- Tm₃Ni₆Ga₂ (space group Im-3m, no. 229): r2SCAN ħω_p (intraband, unscreened) 2.29 eV, lowest plasmon frequency 14.78 eV, LSPR quality factor −ε′/ε″ (λ = 633 nm) 0.50, solar absorptivity of the opaque material 38 %, visible light transmittance of a 10 nm film 21 %, avg. Im ε_inter for λ from 800 to 2500 nm 47
- defect chalcopyrite cadmium gallium selenide: r2SCAN+rVV10 average Bader volume per Cd atom 21.4 Å3, average Bader volume per Ga atom 14.6 Å3, average Bader volume per Se atom 32.0 Å3